With r2SCAN shifted to the HSE06 gap, we obtain for NaAg2PO4 in I-42m a refractive index perpendicular to the c axis at 589 nm of 1.84 and a refractive index n in the crystallographic c direction at λ = 589 nm of 1.87.
With r2SCAN+rVV10 shifted to the HSE06 gap, we obtain for C10H22N4O10 in C2, no. 5 an index of refraction for b-polarized light (589 nm) of 1.56, a refractive index at 589 nm nearly normal to the bc plane of 1.71 and a refractive index n for 589 nm light polarised at 5° to the c axis of 1.76.
Calculations on BaCuNaO2 in P2/c, no. 13 with r2SCAN shifted to the HSE06 gap yield an index of refraction for b-polarized light (589 nm) of 1.99, a RI at 589 nm (vibration direction 27° from a) of 2.01 and a refractive index n for 589 nm light polarised at 40° to the c axis of 2.05.
Calculations on SrNdAgSe2S in Cmcm with r2SCAN+rVV10 shifted to the HSE06 gap yield an a-axis refractive index at 589 nm of 2.83, an index of refraction for b-polarized light (589 nm) of 2.79 and a refractive index n in the crystallographic c direction at λ = 589 nm of 2.73.